1. wurtzite boron phosphide (10-10) surface in No. 186, 11.0-Å-thick slab: PBEsol electron affinity 4.55 eV
2. 2H-aluminum nitride (11-20) surface, 6.3-Å-thick slab: AM05 electron affinity 2.97 eV [measured: AlN (P63mc): electron affinity = 1.9 eV]
3. ordered Al0.25In0.75P0.5As0.25Sb0.25 in No. 6: r2SCAN volume 27.2 Å³ per atom
4. Sr2Pt3O8 in R-3m: PBE0@PBE calculated band gap 3.00 eV
5. Ga2AlSbAs2 in Imm2, (100) surface, 8.3 Å film: PBE+rVV10L electron affinity 4.08 eV
6. ordered TiSi0.5Ge0.5 in No. 10, neutral Ge antisite on the Ti site (Ge_{Ti}), +1.5% biaxial strain in the (001) plane of the ordered structure, 24-atom supercell: LDA density of states within about 0.4 eV of the Fermi level 0.612 states/eV per atom
7. Bi3Sb3Se4Te5, neutral vacancy on the Se sublattice (V_{Se}) (next to 2 Bi and 4 Sb) in a sheet, pure-element reservoirs, 30-atom supercell: LDA defect formation energy 1.97 eV
8. palladinite (palladium(II) oxide), neutral vacancy on the O sublattice (V_{O}), 32-atom host supercell, Pd-rich regime: PBE defect formation energy 1.24 eV
9. Al2Ga6PAs7 in Cm: MACE-MPA-0 (machine-learned potential) longitudinal speed of sound in a polycrystal 5.095 km/s, transverse speed of sound in a polycrystal 2.786 km/s, elastic Debye temperature 324.2 K
10. Cs2PtC2 in No. 164, neutral vacancy on the C sublattice (V_{C}), pure-element reservoirs, 30-atom supercell: r2SCAN defect formation energy 4.10 eV
11. zinc-blende cadmium telluride: PBE0@PBE calculated widest gap near the Fermi level 1.939 eV, calculated gap between filled and empty levels 1.939 eV [measured: band gap = 1.45 eV (bulk)]
12. ordered As2Se0.5S0.5 in No. 156, I replacing Se (I_{Se}) (site 2 of 2), 1 out of 6: MACE-MPA-0 (machine-learned potential) (remark: doubtful: it includes the strain energy of another functional's geometry) substitution energy -0.37 eV